Task: estimate the transition-state theory on rev-vdW-DF2//r2SCAN+rVV10 result for the reaction O-H* + Hf(NMe2)4 → O-Hf(NMe2)3* + HNMe2 (Hf(NMe2)4 = tetrakis(dimethylamido)hafnium) at a full inhibitor layer of dichlorodimethylsilane (bound by SiMe2Cl2 + H* → SiC2H6Cl* + HCl; 2.8 per nm²), less one molecule per cell, on OH-terminated amorphous SiO2 (4.1 OH nm⁻²) (10 Pa gas pressure, 1.45 nm² cell) (remark: not checked against measurements; from a constrained structure, not a true saddle; one patch of a glass that a learned potential made; the slab has a lower form; with estimated vibrations).
Answer: Arrhenius E_a of the reaction from the adsorbed state at 250 °C 0.19 eV, decadic logarithm of the rate coefficient in s⁻¹ for reaction out of the adsorbed state at 250 °C 8.1, log k_b (base 10, backward reaction, s⁻¹) at 250 °C 3.2 and log10 of the fraction of impinging molecules that react at 250 °C -5.3